tetragonal ZrTi3NbN5 (I4mm, #107), +2.4% biaxial strain in the (001) plane by r2SCAN => relative change in the (001) interplanar spacing -1.088 %
chalcopyrite AgGaSe2, -2.4% biaxial strain in the (001) plane by PBEsol => relative change in the (001) interplanar spacing 3.468 %
NiWNb2Mo4 (P4/mmm), +1% biaxial strain in the (001) plane by PBE => relative change in the (001) interplanar spacing -0.949 %
HfZrGe2O8 (I-4), -2.25% biaxial strain in the (001) plane by PBE => relative change in the (001) interplanar spacing 2.076 %